Q: What does harmonic transition-state theory on rev-vdW-DF2 give for CH2OH(ads) → HCHO(ads) + H(ads) on the Ir(100) surface (remark: this method missed its lab check on barriers)?
A: The 200 °C forward rate constant, log10(k/s⁻¹) is 8.9, the 300 °C forward rate constant, log10(k/s⁻¹) is 9.6, the 400 °C forward rate constant, log10(k/s⁻¹) is 10.1 and the log10(k_rev/s⁻¹) at 300 °C, per site at unit coverages is 5.0.

Q: What does harmonic transition-state theory on optB88-vdW//rev-vdW-DF2 give for the elementary step CH3CH2I(ad) → CH3CHI(ad) + H(ad) on acac-modified Ru(0001) (ligand density 2.5 nm⁻²) (1.59 nm² cell, acac: acetylacetonate) (remark: the same calculation in rev-vdW-DF2 missed its lab check on clean surfaces' barriers; the barrier may be too high, as the path starts above the reactants' lowest state)?
A: The 200 °C forward rate constant, log10(k/s⁻¹) is -4.5, the 300 °C forward rate constant, log10(k/s⁻¹) is -1.6, the 400 °C forward rate constant, log10(k/s⁻¹) is 0.5, the log10(k_rev/s⁻¹) at 300 °C, per site at unit coverages is 5.7 and the log₁₀ of the reaction probability per gas-surface collision at 300 °C, without blocking by the layer is -5.1.

Task: estimate the harmonic transition-state theory on r2SCAN+rVV10//rev-vdW-DF2 result for the dissociation of adsorbed OH into adsorbed H and O on Rh(100) (remark: the same calculation in rev-vdW-DF2 missed its lab check on barriers).
Answer: 200 °C forward rate constant, log10(k/s⁻¹) 4.7, 300 °C forward rate constant, log10(k/s⁻¹) 6.1, 400 °C forward rate constant, log10(k/s⁻¹) 7.2 and log10(k_rev/s⁻¹) at 300 °C, per site at unit coverages 4.4